First-principles data

Cu2Na2PRb2Sb in Pm, no. 6 | DFT (r2SCAN) (remark: doubtful: the cell and its end members may not have kept one structure) | alloy formation enthalpy from the P21/m parent compounds RbNaCuP and RbNaCuSb: 2.321 meV atom⁻¹